First-principles data

Compound & Space group & Case & Method & Remark & Result \\
\hline
Hf$_{4}$Sb$_{3}$AsBi$_{4}$ & I4mm & - & DFT (PBEsol) & - & volume 24.8 Å³ per atom \\
TiZr$_{2}$ & I4/mmm & - & PET-OMAD-S (machine-learned potential) & - & volume 20.1 Å³ per atom \\
AgMgCsSe$_{2}$ & Cmme & - & SevenNet-0 (machine-learned potential) & - & shear modulus (Hill average) 6.26 GPa; Young's modulus (Hill average) 16.49 GPa; Poisson's ratio (Hill average) 0.318; longitudinal speed of sound in a polycrystal 2.309 km/s; transverse speed of sound in a polycrystal 1.193 km/s; elastic Debye temperature 125.3 K \\
InLi$_{2}$RbBr$_{6}$ & R$\bar{3}$ & - & PET-MAD-S 1.6 (machine-learned potential) & - & bulk modulus 14 GPa \\
BaZnSn & C2/m & - & HSE06 hybrid DFT & - & formation energy -0.52 eV per atom \\
Zr$_{2}$InScC$_{4}$ & Cmmm & - & DFT-LDA & - & density of states within about 0.2 eV of the Fermi level 0.545 states/eV per atom \\
Ga4In2PSb5 & P3m1 & - & r2SCAN meta-GGA & - & volume 29.4 Å³ per atom \\
Pb$_{2}$SeTe & Pmmn & - & SCAN & doubtful: it includes the strain energy of another functional's geometry & formation energy -0.45 eV per atom \\
Al$_{4}$N$_{3}$P & Cm & - & HISS & - & volume 12.4 Å³ per atom \\
Zn$_{2}$SeS & P$\bar{4}$m2 & - & Stillinger-Weber (force field) & - & energy of mixing from ZnS and ZnSe in the F-43m structure 10.14 meV/atom \\
Al$_{3}$InBAs$_{5}$ & R3m & - & TASK & doubtful: the gap is so narrow that the bands may be crossed or inverted & theoretical smallest direct gap 0.116 eV \\
Ca$_{3}$Sr$_{2}$BaAs$_{6}$ & R32 & - & HSE06 hybrid DFT & - & volume 29.7 Å³ per atom \\
PdPtNb$_{2}$ & P4/mmm & - & DFT (PBEsol) & - & resistivity times mean free path, ρλ (in the basal plane) 7.777 10⁻¹⁶ Ω m²; resistivity times mean free path, ρλ (along c) 8.155 10⁻¹⁶ Ω m²; Poisson's ratio (Hill average) 0.304 \\
Cu$_{3}$TlO$_{2}$ & P2 & at 10 GPa & r2SCAN meta-GGA & - & density 9.000 g/cm³; mean distance to the nearest neighbour 1.959 Å; shortest distance from Tl to its first shell of neighbours 2.674 Å; change in volume -18.42 % \\
rhombohedral graphite (C) & R-3m & +1.12% shear strain between [1-100] and [11-20] & BEEF-vdW & - & lowest optical phonon at the zone centre (negative if imaginary) 859.7 cm⁻¹ \\
Ag$_{3}$PSe$_{4}$ & P$\bar{4}$3m & - & TPSS & - & density of states within about 0.2 eV of the Fermi level 0.151 states/eV per atom \\